compound & case & method & remark & Co–O stretching force constant for the 2 nearest O neighbors [eV/Å²] & k_stretch(Co–O) for the 3rd–6th nearest O [eV/Å²] \\
\hline
cassiterite (tin dioxide) & point defect Co_Sn, neutral charge state with 1 unpaired electron & DFT-PBEsol & sensitive to a small gap between the defect's levels & 2.7 & 4.0 \\